- trigonal CrCdTlCl$_{6}$ [P312], (11$\bar{2}$0) surface plane, 9.7 Å thick: hybrid DFT (HSE06) average nearest-neighbour interatomic distance 2.423 angstrom, extent of the slab's atomic coordinates along the surface normal 9.720 angstrom, smallest interatomic separation 2.245 angstrom
- černýite (SnCdCu$_{2}$S$_{4}$): HISS (remark: doubtful) calculated largest E$_{g}$ near the Fermi energy 1.813 eV; vs experiment: band gap 1.41 eV